DFT results

r2SCAN+rVV10 predicts that an individual Hf atom on the (111) surface of Pt (remark: the program warned about an electronic state) has a closest Pt separation at the diffusion saddle point (lowest-barrier hop) of 2.40 Å, an elevation above the unadsorbed surface's outermost atom at the activated state of the easiest hop of 1.78 Å, a Bader charge at the saddle point of the lowest-barrier hop of 1.65 e and an abs(μ_spin) on the adatom (Hirshfeld, easiest-hop saddle) of 0.00 Bohr magnetons.